Computed values

Compound & Symmetry & System & Functional & N(E) within ~0.4 eV of E$_F$ [states/eV per atom] & Spin polarization ratio near the Fermi energy [%] & Maximum site-projected spin moment [μ_B] \\
\hline
Mn2CoNi & Pmmm & +1.5% biaxial strain in the (100) plane & PBEsol & 1.310 & -16.44 & 2.660 \\